Computed values

L12-ordered Fe$_{3}$Pt, -3% (111) biaxial strain / HSE06 hybrid DFT / theoretical band gap: 0.00 eV
Ca2PBr (space group R-3m) / HSE06@PBE / theoretical band gap: 2.39 eV
rhombohedral HgCd$_{4}$SSe$_{4}$ (space group No. 160) / HSE06 hybrid DFT / theoretical band gap: 0.94 eV
Ag2HgBr2I2 (space group P1), -0.75% biaxial strain in the (010) plane / AM05 / theoretical band gap: 1.39 eV
hexagonal BaAs (space group No. 189) / AM05+SOC / theoretical band gap: 0.22 eV
tetragonal RuPt (space group No. 123), shear strain of +2.25% between the [100] and [001] directions / HSE06 hybrid DFT / theoretical band gap: 0.00 eV
monoclinic CdHgS$_{2}$ (space group No. 8), same cell size and shape as MgHgS$_{2}$ / DD-RSH-CAM / theoretical band gap: 1.61 eV
Fe9Ge (space group C2/m), at 5 GPa / HSE06 hybrid DFT / theoretical band gap: 0.00 eV